DFT results

PBE run on orthorhombic PtPdRu2Ni2Si3 [Amm2] (remark: doubtful: it includes the strain energy of another functional's geometry) finished: excess enthalpy over a mechanical mixture of Amm2 PtPd3Ni2Si3 and Amm2 PtRu3Ni2Si3 = 17.47 meV per atom